Computed values

Pd6Sn2Si (space group P-62m) by vdW-DF-cx → density of states within about 0.2 eV of the Fermi level 0.240 states/eV per atom
Ge7Si2C3 (space group Cm), neutral Si_{Ge} (site 4 of 7), 36-atom cell, from the pure elements by vdW-DF3-opt2 (remark: doubtful: it includes the strain energy of another functional's geometry) → defect formation energy -0.63 eV
Ir2PtNiAl4 (space group P4mm), (110) surface, 6.2 Å film by HSE → density of states within about 0.2 eV of the Fermi level 0.391 states/eV per atom
Sr3Mg2 (space group P4/mmm) by MS1 → density of states within about 0.4 eV of the Fermi level 0.941 states/eV per atom
L12 Ag3In, vanadium dopant on an Ag site, 1 in 24 by r2SCAN+D3(BJ) → density of states within about 0.4 eV of the Fermi level 0.353 states/eV per atom, spin polarisation near the Fermi level 10.19 %, net spin moment of the cell 3.009 μB, largest spin moment on one atom 2.879 μB
ZrCu4Zn (space group F-43m), neutral Zr_{Cu}, 24-atom cell, from the pure elements by optPBE-vdW → defect formation energy 1.79 eV
Mg2Ag2In(100) surface (space group P4/mbm), 11.3 Å film by HISS → calculated band gap 0.00 eV
TiFe2Rh, (110) slab, about 8 Å thick, with Mn for the outermost Fe by r²SCAN (remark: doubtful) → work function 4.53 eV
Zr8Zn4InGa3 (space group Immm) by GGA-PBEsol → density 7.441 g/cm³, mean distance to the nearest neighbour 2.898 Å, lattice constant a 6.059 Å, lattice constant b 7.920 Å, lattice constant c 12.23 Å, mean distance from In to its 12 nearest neighbours 2.995 Å
In4GaAs2Sb3(100) surface (space group Imm2), 8.9 Å film by r²SCAN → ionization energy 4.82 eV
CaCu3Si2Ge2O12 (space group C2/m) by r²SCAN → shear modulus (Hill average) 160.3 GPa, Young's modulus (Hill average) 397.4 GPa, largest spin moment on one atom 0.687 μB, energy of mixing from CaCu3Ge4O12 and CaCu3Si4O12 in the Im-3 structure 7.886 meV/atom, Poisson's ratio (Hill average) 0.240, longitudinal speed of sound in a polycrystal 8.951 km/s
CaCoNiGe2 (space group I-4m2), (100) surface, 7.9 Å film by MVS → density of states within about 0.2 eV of the Fermi level 0.627 states/eV per atom, spin polarisation near the Fermi level -12.48 %, largest spin moment on one atom 1.473 μB